Q: What does r2SCAN on r2SCAN+rVV10 geometries give for a surface Ti atom (bonded to 2 H and 7 Si; level with the adsorbate-free surface's top heavy atom) beside intact adsorbed trisilylamine on bare C54-TiSi2(001) (coverage 0.64 per nm²) (remark: the thin slab distorts; the surface is metastable, as it has a lower form; at best metastable, as a reacted form is lower; a bond of the surface opens)?
A: The Q_Bader of Ti (ground state) is 1.30 e and the Ti Bader charge (core-hole state, incl. hole charge) is 0.90 e.

Q: What does r2SCAN on r2SCAN+rVV10 geometries give for a surface Ti atom (bonded to 5 N, and to O of the adsorbate; 0.1 Å below the adsorbate-free surface's top heavy atom) beside intact adsorbed HCOOH on clean TiN(100) (at a coverage of 0.86/nm²) (remark: at best metastable, as a reacted form is lower)?
A: The Q_Bader of Ti (ground state) is 1.89 e and the Ti Bader charge (core-hole state, incl. hole charge) is 1.51 e.